DFT results

Formula  Functional  Remark  hop frequency per pathway for crossing the descending step at 25 °C [s⁻¹]  hop frequency per pathway for crossing the descending step at 100 °C [s⁻¹]  hop frequency per pathway for crossing the descending step at 250 °C [s⁻¹]  hop frequency per pathway for crossing the descending step at 400 °C [s⁻¹]
Rh/Rh(100), single adatom at a close-packed step  transition-state theory on RPBE with PBEsol's prefactor  the same calculation in r2SCAN+rVV10 missed its lab check on barriers  1.6e-08  0.00019  8.3  3100
single Rh adatom at a close-packed step on vicinal Cu(100)  transition-state theory on r2SCAN+rVV10  this method missed its lab check on barriers; the adatom is metastable, as it's lower once it enters or rearranges the surface  5.8e-13  5.9e-08  0.030  44
single Ru adatom at a type-A step edge (square microfacet) of Ru(0001) with every third edge atom replaced by Ag  transition-state theory on r2SCAN+rVV10 with PBEsol's prefactor  this method missed its lab check on barriers; the adatom is metastable, as it's lower once it enters or rearranges the surface; the program warned about an electronic state; the slab's magnetism may be an artefact; the added element's arrangement is assumed  0.042  27  44000  2.6e+06
single Cu adatom at a close-packed step on vicinal Ta(110)  transition-state theory on RPBE with PBEsol's prefactor  the same calculation in r2SCAN+rVV10 missed its lab check on barriers  7500  360000  2.9e+07  3.3e+08
a single Ni adatom at an A step (with a square microfacet) of Co(0001)  transition-state theory on RPBE  the same calculation in r2SCAN+rVV10 missed its lab check on barriers  110  14000  3.4e+06  7.1e+07
a single Ir adatom at a B step (with a triangular microfacet), with Ag in every second site of its edge, of Ir(111)  transition-state theory on r2SCAN+rVV10  this method missed its lab check on barriers; the adatom is metastable, as it's lower once it enters or rearranges the surface; the added element's arrangement is assumed  2.2e-16  1e-10  0.00028  1.0
single Pd adatom at an A-type step on Pd(111)  transition-state theory on RPBE with PBEsol's prefactor  the same calculation in r2SCAN+rVV10 missed its lab check on barriers; the slab's magnetism may be an artefact  3600  210000  2.1e+07  2.7e+08
single Ti adatom at a type-A step edge (square microfacet) of Ni(111)  transition-state theory on RPBE  the same calculation in r2SCAN+rVV10 missed its lab check on barriers  0.19  79  78000  3.6e+06
single Mo adatom at a close-packed step on vicinal W(110)  transition-state theory on r2SCAN+rVV10  this method missed its lab check on barriers; the slab's magnetism may be an artefact  2.5e-22  1.7e-15  1e-07  0.0022
single Ag adatom at a close-packed step on vicinal Mo(110)  transition-state theory on PBEsol with r2SCAN+rVV10's prefactor  the same calculation in r2SCAN+rVV10 missed its lab check on barriers  15000  540000  3.2e+07  3e+08